DFT results

| formula | symmetry | case | theory | remark | highest zone-center phonon [cm-1] |
|---|---|---|---|---|---|
| orthorhombic ordered In₀.₅Ga₀.₅S | Pmn2₁ | ε_[010] = -0.8%, uniaxial | GGA-PBEsol | doubtful: it relaxed to a cell whose proportions differ from the given one's by over 8%; without LO-TO splitting | 358 |
| trigonal lanthanum oxyselenide | P3̄m1 | pressurized to 2 GPa | GGA-PBEsol | without LO-TO splitting | 391 |
| hexagonal barium bromide | - | ε_[11̄00] = +3%, uniaxial | r2SCAN meta-GGA | without LO-TO splitting | 137 |
| monoclinic Sn₂HfS₄Se₂ | Cm | (001) biaxial strain, ε = +2.4% | PET-OMAD-S+D3(BJ) (machine-learned potential) | without LO-TO splitting | 310 |
| trigonal Sn₂ZrS₃Se₃ | P3m1 | +1.5% axial strain along [112̄0] at fixed cross-section | rVV10 | without LO-TO splitting | 301 |
| beta-zirconium monosilicide | Cmcm | ε_[010] = +1.2%, uniaxial | PET-OMat-S (machine-learned potential) | without LO-TO splitting | 383 |
| monoclinic lanthanum scandate | P2₁/m | - | DFT-LDA | without LO-TO splitting | 617 |
| tetragonal ZnIn₂GeN₄ | I4̄ | - | r2SCAN meta-GGA | without LO-TO splitting | 694 |
| orthorhombic Rh₅Nb | Cmmm | (001) biaxial strain, ε = -1.2% | r2SCAN meta-GGA | without LO-TO splitting | 260 |
| trigonal Ag₂LaSrAs₂ | P3̄m1 | constrained to the SrLaAg₂Sb₂ lattice | r2SCAN meta-GGA | without LO-TO splitting | 129 |
| monoclinic Ba₄P₂ClBr | P2/m | - | PET-OMAD-S+D3(BJ) (machine-learned potential) | without LO-TO splitting | 229 |
| In4Se3S | R3m | at 0.5 GPa | HSE06+D3(BJ) | without LO-TO splitting | 280 |
| rhombohedral ordered Mg₀.₂Hg₀.₈Se | R3m | constrained to the MgCd₄Se₅ lattice | PET-MAD-S 1.6 (machine-learned potential) | without LO-TO splitting | 302 |
| rhombohedral CaGeF₆ | R3̄ | - | GGA-PBEsol | without LO-TO splitting | 631 |
| rhombohedral ordered Sc₀.₅In₀.₅N | R3̄m | pressurized to 2 GPa | GGA-PBEsol | without LO-TO splitting | 590 |
| hexagonal TiMoWC₃ | P6̄ | - | PET-OMat-S (machine-learned potential) | without LO-TO splitting | 645 |